DFT results

- Li$_{2}$(BH$_{4}$)(NH$_{2}$) (space group R$\bar{3}$, No. 148), (02$\bar{2}$1) slab, H termination above 2 H: r2SCAN height of occupied surface states above the valence-band maximum (VBM) 0.72 eV, direction-averaged surface stress (tensile positive) -0.1 N/m
- K3SbSe3 (space group P213), (110) surface, ending in K over Se and 2 Se: r²SCAN+rVV10 height of occupied surface states above the valence-band maximum (VBM) 0.11 eV, direction-averaged surface stress (tensile positive) -0.1 N/m
- (100)-oriented ordered Ba$_{0.875}$Sr$_{0.125}$TiO$_{3}$ surface (space group I4mm, No. 107), a half layer of Ti$_{8}$O$_{16}$ termination above Ba$_{7}$SrO$_{8}$: r2SCAN height of occupied surface states above the valence-band maximum (VBM) 0.13 eV, unoccupied surface-state position below the conduction band edge 0.17 eV, direction-averaged surface stress (tensile positive) 2.0 N/m
- Rb2Ni(H2P2O7)2·2H2O (space group P-1), (010) surface, ending in half a plane of O over H and O: r²SCAN+U height of occupied surface states above the valence-band maximum (VBM) 0.19 eV, direction-averaged surface stress (tensile positive) 0.3 N/m
- (10$\bar{2}$)-oriented silver(I) tellurate surface (space group C2/c, No. 15), O termination above O, O and 2 O: r2SCAN height of occupied surface states above the valence-band maximum (VBM) 0.29 eV, direction-averaged surface stress (tensile positive) 0.4 N/m
- ZnSO4 (space group Cmcm), (111) surface, ending in half a plane of Zn over O: r2SCAN height of occupied surface states above the valence-band maximum (VBM) 0.50 eV, direction-averaged surface stress (tensile positive) -0.4 N/m
- (10$\bar{1}$4)-oriented potassium chromite surface (space group R$\bar{3}$m, No. 166), O termination above KCr: r²SCAN+U height of occupied surface states above the valence-band maximum (VBM) 0.15 eV, direction-averaged surface stress (tensile positive) 1.6 N/m
- (101)-oriented Cu$_{2}$FeSiSe$_{4}$ surface (space group I$\bar{4}$2m, No. 121), a half layer of Fe termination above Se: r2SCAN height of occupied surface states above the valence-band maximum (VBM) 0.10 eV, direction-averaged surface stress (tensile positive) -0.4 N/m
- calcium hexafluoroplatinate(IV) (space group P$\bar{3}$1c, No. 163), (11$\bar{2}$0) slab, F termination above 2 F: r2SCAN height of occupied surface states above the valence-band maximum (VBM) 0.26 eV, unoccupied surface-state position below the conduction band edge 0.11 eV, direction-averaged surface stress (tensile positive) -0.3 N/m
- (10$\bar{2}$)-oriented C$_{14}$H$_{20}$CoCuN$_{4}$O$_{12}$ surface (space group P$\bar{1}$, No. 2), a half layer of H$_{2}$O$_{2}$ termination above H: r²SCAN+rVV10 height of occupied surface states above the valence-band maximum (VBM) 0.31 eV, direction-averaged surface stress (tensile positive) 0.2 N/m
- (10$\bar{2}$)-oriented BaGaSbO$_{5}$ surface (space group C2/c, No. 15), 2 O termination above BaGaSbO: r2SCAN height of occupied surface states above the valence-band maximum (VBM) 0.71 eV, direction-averaged surface stress (tensile positive) 0.1 N/m
- (001)-oriented α-strontium diphosphate surface, SrO$_{2}$ termination above P: r2SCAN height of occupied surface states above the valence-band maximum (VBM) 0.41 eV, unoccupied surface-state position below the conduction band edge 0.84 eV, direction-averaged surface stress (tensile positive) 0.2 N/m
- Mg2SiO4 (space group Fd-3m), (100) surface, ending in half a plane of Mg2O4 over Si, Mg2O4 and Si: r2SCAN height of occupied surface states above the valence-band maximum (VBM) 1.86 eV, unoccupied surface-state position below the conduction band edge 0.33 eV, direction-averaged surface stress (tensile positive) -2.1 N/m
- Al$_{5}$O$_{6}$(BO$_{3}$) (space group Cmc2$_{1}$, No. 36), (110) slab, B termination above O: r2SCAN height of occupied surface states above the valence-band maximum (VBM) 1.59 eV, unoccupied surface-state position below the conduction band edge 0.18 eV, direction-averaged surface stress (tensile positive) 0.6 N/m
- (001)-oriented BaMg$_{2}$(BO$_{3}$)$_{2}$ surface (space group P$\bar{1}$, No. 2), MgO termination above B: r2SCAN height of occupied surface states above the valence-band maximum (VBM) 0.33 eV, direction-averaged surface stress (tensile positive) -0.9 N/m
- (110)-oriented Rb$_{2}$ZrMo$_{3}$O$_{12}$ surface (space group C2/c, No. 15), O (out of RbMoO) termination above 2 O, RbMo (out of RbMoO) and RbO: r2SCAN height of occupied surface states above the valence-band maximum (VBM) 0.12 eV, direction-averaged surface stress (tensile positive) 0.0 N/m
- NaInO2 (space group R-3m), (10-14) surface, ending in O over NaIn: r2SCAN height of occupied surface states above the valence-band maximum (VBM) 0.23 eV, direction-averaged surface stress (tensile positive) 2.0 N/m
- (01$\bar{1}$)-oriented aluminum orthovanadate surface (space group P$\bar{1}$, No. 2), O termination above 2 O: r2SCAN height of occupied surface states above the valence-band maximum (VBM) 0.55 eV, direction-averaged surface stress (tensile positive) 2.3 N/m
- (100)-oriented SrV$_{3}$O$_{7}$ surface (space group Pnma, No. 62), Sr termination above 2 O, O and 2 V: r²SCAN+U height of occupied surface states above the valence-band maximum (VBM) 0.20 eV, unoccupied surface-state position below the conduction band edge 0.68 eV, direction-averaged surface stress (tensile positive) -0.1 N/m
- (100)-oriented BaMg$_{2}$Ti$_{2}$O$_{7}$ surface (space group Imm2, No. 44), BaMg$_{2}$Ti$_{2}$O$_{7}$ termination above BaMg$_{2}$Ti$_{2}$O$_{7}$: r2SCAN height of occupied surface states above the valence-band maximum (VBM) 0.38 eV, unoccupied surface-state position below the conduction band edge 0.22 eV, direction-averaged surface stress (tensile positive) 2.6 N/m
- Ba2FeSbS5 (space group Pnma), (100) surface, ending in S over Sb: r²SCAN+rVV10 height of occupied surface states above the valence-band maximum (VBM) 0.21 eV, direction-averaged surface stress (tensile positive) 0.2 N/m
- Bi2GeO5 (space group Cmc21), (110) surface, ending in O over Bi and Ge: r2SCAN height of occupied surface states above the valence-band maximum (VBM) 0.11 eV, direction-averaged surface stress (tensile positive) -1.0 N/m
- (001)-oriented Y$_{4}$Hf$_{3}$O$_{12}$ surface (space group P$\bar{1}$, No. 2), 2 O termination above Hf: r2SCAN height of occupied surface states above the valence-band maximum (VBM) 0.57 eV, direction-averaged surface stress (tensile positive) -1.6 N/m
- (110)-oriented NaIO$_{2}$F$_{2}$ surface (space group Cmcm, No. 63), F termination above I, 2 O and F: r2SCAN height of occupied surface states above the valence-band maximum (VBM) 0.13 eV, direction-averaged surface stress (tensile positive) 0.1 N/m